DFT results

At the HSE06 level, half-Heusler MgLiP (F$\bar{4}$3m, No. 216) shows an enthalpy of formation of -0.87 eV/atom.

At the GGA-PBE level, YKS$_{2}$ (R$\bar{3}$m, No. 166) shows an enthalpy of formation of -1.92 eV/atom.

According to r²SCAN+D4, C$_{5}$H$_{4}$Se$_{3}$ (Cmc2$_{1}$, No. 36) has an enthalpy of formation of 0.14 eV/atom.

According to r²SCAN, CaO$_{4}$ (P4/mmm, No. 123) has an enthalpy of formation of -1.20 eV/atom.

According to r²SCAN, InAg$_{4}$Sm (P6$_{3}$mc, No. 186) has an enthalpy of formation of -0.26 eV/atom.

At the r²SCAN level, Mg$_{2}$LiNCl$_{2}$ (P$\bar{3}$m1, No. 164) shows an enthalpy of formation of -1.59 eV/atom.

As measured, KClO3 (P21/m) has a formation enthalpy of -93.5 kcal/mol (monoclinic, 298 K). According to vdW-DF-cx, monoclinic KClO$_{3}$ has an enthalpy of formation of -0.83 eV/atom.

Experimentally, Ca2SiO4 (Pnma) has a formation enthalpy of -2253 kJ/mol (γ, 298.15 K). At the r²SCAN level, alpha′H-Ca$_{2}$SiO$_{4}$ shows an enthalpy of formation of -3.29 eV/atom.

According to r²SCANh, HfZnTeO$_{6}$ (P$\bar{3}$1c, No. 163) has an enthalpy of formation of -2.12 eV/atom.

At the r²SCAN+rVV10 level, KAg4VO4 (F-43m) shows an enthalpy of formation of -1.21 eV/atom.

According to r²SCAN+U, NiAgF$_{5}$ (C2/c, No. 15) has an enthalpy of formation of -1.65 eV/atom.

According to r²SCAN, MoCoN$_{2}$ (P6$_{3}$/mmc, No. 194) has an enthalpy of formation of -0.35 eV/atom.

According to r²SCAN, SnIrLaGe$_{2}$ (I4mm, No. 107) has an enthalpy of formation of -0.68 eV/atom.

At the r²SCAN level, Co5Mo7N12 (P-31m) shows an enthalpy of formation of -0.37 eV/atom.

According to r²SCAN+rVV10, ZnYCsSe$_{3}$ (Cmcm, No. 63) has an enthalpy of formation of -1.67 eV/atom.

According to GGA-PBE, Co$_{2}$Pr$_{2}$SiC (Immm, No. 71) has an enthalpy of formation of -0.43 eV/atom.

According to r²SCAN, Bi$_{4}$PdRh (P4/mmm, No. 123) has an enthalpy of formation of -0.14 eV/atom.

At the r²SCAN level, NiCoLiSi (F$\bar{4}$3m, No. 216) (non-spin-polarized) shows an enthalpy of formation of -0.39 eV/atom.

At the HSEsol level, SnZrBa$_{2}$O$_{6}$ (Fm$\bar{3}$m, No. 225) shows an enthalpy of formation of -2.97 eV/atom.

According to r²SCAN+rVV10, CsGaCl4 (I41/a) has an enthalpy of formation of -1.82 eV/atom.

At the GGA-PBE level, Nb$_{3}$TaTi$_{2}$ (P4/mmm, No. 123) (non-spin-polarized) shows an enthalpy of formation of 0.06 eV/atom.

According to GGA-PBE, GaLiK$_{2}$As$_{2}$ (Ibam, No. 72) has an enthalpy of formation of -0.58 eV/atom.

At the r²SCAN+U level, VCrLiO$_{3}$ (C2, No. 5) shows an enthalpy of formation of -2.31 eV/atom.

According to r²SCAN+U, Cs2MnVF6 (P4/mmm) has an enthalpy of formation of -3.03 eV/atom.